DFT results

With HSE06, we obtain for a defect pair of a silicon interstitial and a substitutional germanium impurity (Siᵢ–Ge_Si) in diamond cubic Si (Fd3̄m) (charge -1, spin 1/2, about Cs symmetry, nucleus: Si with 4 Si at 2.35 to 2.47 Å and 1 Ge at 2.53 Å, 2.53 Å from the atom with the most spin, mean of 2 alike) (remark: probably depends on the cell's size; sensitive to the k-mesh; the isotropic part lacks core polarization) a principal ²⁹Si hyperfine value (smallest in size) of 20.1 MHz, a principal ²⁹Si hyperfine value (middle in size) of 21.0 MHz and a principal ²⁹Si hyperfine value (largest in size) of 22.6 MHz.